compound, space group, system, method, remark, result
Ta, "Im-3m, cubic", B_Ta defect, DFT (PBEsol), not checked against measurements, formation energy relative to that of B's most stable site 1.72 eV
Ni2Si, "Pnma, orthorhombic", "substitutional B (B_Ni) in the off-centre configuration, Ni site, Wyckoff 4c, nearest neighbor Si, d_NN = 2.29 Å", RPBE, not checked against measurements; a host atom left its site as it relaxed, "formation energy relative to that of B's most stable site (extreme Ni-rich limit, where a native defect costs no energy) 2.67 eV; formation energy relative to that of B's most stable site (extreme Si-rich limit, where a native defect costs no energy) 0.00 eV; formation energy relative to that of B's most stable site (chemical potentials midway between their two extremes) 1.13 eV"
TaSi2, "P6_222, hexagonal", B_i defect, DFT (PBEsol), not checked against measurements, "formation energy relative to that of B's most stable site (extreme Ta-rich limit, where a native defect costs no energy) 1.34 eV; formation energy relative to that of B's most stable site (extreme Si-rich limit, where a native defect costs no energy) 0.00 eV; formation energy relative to that of B's most stable site (chemical potentials midway between their two extremes) 0.30 eV"
ZrSi2, "Cmcm, orthorhombic", "B_Si defect, 4c silicon site, first neighbor another silicon atom 2.39 Å away", DFT (r2SCAN), not checked against measurements, "formation energy relative to that of B's most stable site (extreme Zr-rich limit, where a native defect costs no energy) 0.00 eV; formation energy relative to that of B's most stable site (extreme Si-rich limit, where a native defect costs no energy) 0.00 eV; formation energy relative to that of B's most stable site (chemical potentials midway between their two extremes) 0.00 eV"
Mo3Si, "Pm-3n, cubic", B_Si defect, RPBE, not checked against measurements, "formation energy relative to that of B's most stable site (extreme Mo-rich limit, where a native defect costs no energy) 0.00 eV; formation energy relative to that of B's most stable site (extreme Si-rich limit, where a native defect costs no energy) 0.90 eV; formation energy relative to that of B's most stable site (chemical potentials midway between their two extremes) 0.00 eV"
Ir, "Fm-3m, cubic", B_i defect, DFT (PBEsol), not checked against measurements, formation energy relative to that of B's most stable site 0.00 eV
TiSi2, "Fddd, orthorhombic", "B_Si defect, lattice parameters ordered a < b < c", RPBE, not checked against measurements, "formation energy relative to that of B's most stable site (extreme Ti-rich limit, where a native defect costs no energy) 0.28 eV; formation energy relative to that of B's most stable site (extreme Si-rich limit, where a native defect costs no energy) 1.96 eV; formation energy relative to that of B's most stable site (chemical potentials midway between their two extremes) 1.12 eV"
MoSi2, "I4/mmm, tetragonal", B_i defect, RPBE, not checked against measurements; may not be converged with the cell's size, "formation energy relative to that of B's most stable site (extreme Mo-rich limit, where a native defect costs no energy) 2.02 eV; formation energy relative to that of B's most stable site (extreme Si-rich limit, where a native defect costs no energy) 0.00 eV; formation energy relative to that of B's most stable site (chemical potentials midway between their two extremes) 0.68 eV"